Within TASK, an O vacancy with added Cl near the interface of orthorhombic HfO2(100) on amorphous SiO2 (0.7 Å beyond interface 1, inside orthorhombic HfO2) (remark: one site in one model; the same calculation in HSE06 missed its lab check) is found to have a position of the +1/-1 level above the valence-band top of orthorhombic HfO2 of 5.11 eV.